First-principles data

Crystal; Space group; Case; Method; Remark; Electron effective mass [m_e]
orthorhombic silver lead iodide (AgPbI₃); Cmcm; -; PBEsol; -; 0.36
trigonal yttrium bismuth oxide (YBiO₃); P3̄m1; -; rSCAN; -; 0.57
SiTe; Cmc21; -0.75% uniaxial strain along [001]; rev-vdW-DF2; -; 0.20
triclinic Bi₂SO₅; P1; at 5 GPa; r2SCAN; -; 0.56
tetragonal indium vanadium oxide (InVO₄); I4₁/a; -; SCAN; -; 1.14
rhombohedral cadmium lead chloride (CdPbCl₆); R3̄; -; GLLB-SC; -; 0.62
C4H10F4SiS2; P21/c; -; r2SCAN+D3(BJ); -; 1.32
monoclinic C₁₄H₂₄Si₂; C2/m; at 0.5 GPa; r2SCAN+D3(BJ); doubtful; 2.31